Computed values

Au3Al2 (R-3m), point defect Au_i^{0}, 35-atom cell; PBEsol; average DOS within approximately ±0.4 eV of the Fermi level: 0.311 states/eV per atom
BaMgAu2Ga (I-4m2), point defect Mg_Au^{0}, 25-atom cell; PBEsol; average DOS within approximately ±0.4 eV of the Fermi level: 0.554 states/eV per atom
V4W5 (I4/mmm), point defect W_V^{0}, 27-atom cell; HSE06; average DOS within approximately ±0.4 eV of the Fermi level: 0.613 states/eV per atom
HfCu2 (P6/mmm); HISS; average DOS within approximately ±0.4 eV of the Fermi level: 0.374 states/eV per atom
TaNb6In (Pm-3), neutral Nb-on-Ta antisite, 32-atom cell; PBEsol; average DOS within approximately ±0.4 eV of the Fermi level: 0.955 states/eV per atom
Mn2Pd6Sn (P-1), point defect Ti_Mn, 1 in 8; PBEsol; average DOS within approximately ±0.4 eV of the Fermi level: 0.568 states/eV per atom; spin polarization near the Fermi level: -0.95 %; net magnetic moment of the simulation cell (spin only): 3.897 μB; max. atomic spin moment ms: 3.794 μB
Ni4GeSi (Pmn21); r2SCAN; average DOS within approximately ±0.4 eV of the Fermi level: 0.415 states/eV per atom
Sc4RuPd3 (P4/mmm), point defect Ir_Ru, 1 in 4; HSE06; average DOS within approximately ±0.4 eV of the Fermi level: 0.404 states/eV per atom
Ti2VAu (P4/mmm), point defect Pt_Au, 1 in 8; HISS; average DOS within approximately ±0.4 eV of the Fermi level: 0.724 states/eV per atom
silicon carbide (Cm), point defect B_C (site 3 of 7), 7.14% B; r²SCAN+D4; average DOS within approximately ±0.4 eV of the Fermi level: 0.034 states/eV per atom
Hf2ZrCo4Si4 (Immm); HSE06; average DOS within approximately ±0.4 eV of the Fermi level: 0.412 states/eV per atom
SrMg11Ni (P-1), neutral Ni interstitial, 26-atom cell; vdW-DF2; average DOS within approximately ±0.4 eV of the Fermi level: 0.505 states/eV per atom